Calculated properties

crystal & space group & functional & volume [Å³ per atom] \\
\hline
Sn1 Te3 & P4/mmm, #123 & r²SCAN & 32 \\